r2SCAN meta-GGA predicts that a neutral C-on-N antisite in HfZrCN in P3m1 (36-atom cell, from the pure elements) has an E_f of 2.17 eV.
DFT (PBEsol) gives Ga2ScInO6 in R3 an electron effective mass of 0.30 m0.